First-principles data

PBEsol run on ZrCo2As2 (I4/mmm) finished: lowest optical phonon at the zone centre (negative if imaginary) = 122.0 cm⁻¹
SG4 run on Rb2CsNbS4 (I-42m) finished: volume = 40.8 Å³ per atom
r²SCAN+rVV10 run on BaIr2Co (R3m) finished: formation energy = -0.10 eV per atom
r²SCAN+SOC run on InAl4P5 (R3m) finished: volume = 21.5 Å³ per atom
SevenNet-l3i5 (machine-learned potential) run on Cd2Sn2S3Se (Cm), constrained to the Pb2Sn2S3Se lattice (remark: without LO-TO splitting) finished: highest zone-center phonon frequency = 238 cm⁻¹
PBEsol run on Nb2CuRh (C2/m) finished: volume = 14.9 Å³ per atom
PBEsol run on Na2TiTeO6 (R3) finished: volume = 12.5 Å³ per atom
r²SCAN run on Sc3HfZr2Ni6 (C2/m) (remark: doubtful: the cells may differ in a second way, such as a distortion that only some of them made, so their differences needn't come from the stated change) finished: density of states within about 0.4 eV of the Fermi level = 0.784 states/eV per atom, highest zone-centre vibration of the computed cell = 242.1 cm⁻¹